{"formula": "trigonal Ga₂B₂As₃Sb", "sg": "P3m1", "case": "-2% biaxial strain in the (10-10) plane", "xc": "PET-MAD-S 1.6 (machine-learned potential)", "energy relative to the unstrained cell [meV/atom]": 9.091, "mean in-plane stress, positive in tension [GPa]": -3.990}
{"formula": "monoclinic In₂Al₂BP₅", "sg": "Cm", "case": "-1.2% biaxial strain in the (010) plane", "xc": "PBEsol", "volume [Å³ per atom]": 19.8}
{"formula": "monoclinic C₂H₆N₄Se₂", "sg": "P2₁/c", "case": "+1.5% biaxial strain in the (001) plane", "xc": "rVV10", "electron effective mass [electron masses]": 2.71}
{"formula": "monoclinic Rb₂PdHg₂Cl₈", "sg": "C2/m", "xc": "HSE06", "theoretical smallest direct gap [eV]": 3.527, "hole mass (harmonic mean over directions) [m_e]": 3.388}
{"formula": "monoclinic Hf₃PtS₂Se₆", "sg": "P2/m", "xc": "r2SCAN+D3(BJ)", "formation energy [eV per atom]": -1.26}
{"formula": "trigonal Hf₂CoCu₃Al₂", "sg": "P3m1", "case": "+0.8% uniaxial strain along [11-20]", "xc": "GAM", "density of states within about 0.2 eV of the Fermi level [states/eV per atom]": 0.583, "energy relative to the unstrained cell [meV/atom]": 0.520, "uniaxial stress, positive in tension [GPa]": 1.519}
{"formula": "monoclinic Ga₃Al₃Sb₂PAs₃", "sg": "Cm", "case": "+1.5% uniaxial strain along [100]", "xc": "GW (G0W0@r2SCAN)", "theoretical smallest direct gap [eV]": 1.875}
{"formula": "α-mercury sulfide", "case": "+4.5% shear strain between [1-100] and [11-20]", "experiment": "unstrained HgS (P3121): band gap = 2.1 eV (red form)", "xc": "GW (G0W0@r2SCAN)", "theoretical band gap [eV]": 2.73}